DFT results

At the DFT (r2SCAN) level, Al₃Fe₄In₃Mn₂ (space group I4/mmm) (remark: doubtful: it relaxed to a cell whose proportions differ from the given one's by over 8%) shows a net magnetic moment μ of 1.39 μB per atom.
According to DFT (LDA), AlCGd₃ (space group Pm3̄m) (under biaxial strain of -1.2% in the (001) plane) has a net magnetic moment μ of 4.24 μB per atom.
At the LDA (VWN) level, MnAu5 (space group P-62m) (at 9 GPa) shows a net magnetic moment μ of 0.69 μB per atom.
According to DFT (r2SCAN), Fe₂Ni₉V (space group Immm) (remark: doubtful) has a net magnetic moment μ of 0.81 μB per atom.